First-principles data

| Crystal | System | Functional | Remark | Result |
|---|---|---|---|---|
| amorphous oxide with a metal composition of In:Ga:Zn = 1:3:2 | In atom (neighbours O at 2.05, 2.07, 2.10, 2.13 and 2.32 Å; nearest metal In at 3.20 Å; 4.96 Å from the defect) at an O vacancy holding one H (charge 0; as H on metal; the missing O was bonded to 2 Ga and 1 Zn; nearest metals Ga at 1.7 Å, Ga at 1.8 Å, Zn at 2.0 Å, Ga at 3.5 Å and Zn at 3.6 Å) | HSE06 on r2SCAN geometries | a learned potential made the glass; this form is never the stable one in HSE06 | net s spin on the atom (in its PAW sphere) 0.003 electrons; net p spin on the atom (in its PAW sphere) 0.003 electrons; net d spin on the atom (in its PAW sphere) 0.001 electrons |
| bare W(110) | C atom (bonded to H, 2 C and Ru; C-C 1.42 to 1.47 Å, C-Ru 2.17 Å) of intact adsorbed Ru(EtCp)2, coverage 0.88 per nm² | PBEsol ΔSCF on r2SCAN+rVV10 geometries | not checked against measurements; partly dissociated, with a bond stretched by over 18% | core-level C 1s binding-energy shift (relative to C bonded to H, 2 C and Ru in gaseous Ru(EtCp)2, 1.43, 1.43 and 2.18 Å from its heavy neighbours, after adding the adsorbate-free surface's work function) -0.66 eV |
| an extra Co atom in organosilicate glass (SiCOH) with two methyl groups to three Si | charge 0, mean over cells | PBEsol on r2SCAN geometries | not checked against measurements; the glass is a bond-switching model; charge or spin leaves the guest in some cells; an electronic state is unsure; a lower path may be missing; a saddle is unconfirmed | barrier to migrate 10 Å from its lowest site 1.77 eV |
| oxygen vacancy (V_O) in amorphous gallium zinc oxide with Ga:Zn = 1:2 | sample #6 (156 atoms), Fermi level at the CBM, relative to ½O2 | HSE06 (relaxed in HSE06) | a learned potential made the glass; not checked against measurements | formation energy at the most stable site (charge +2) 3.59 eV |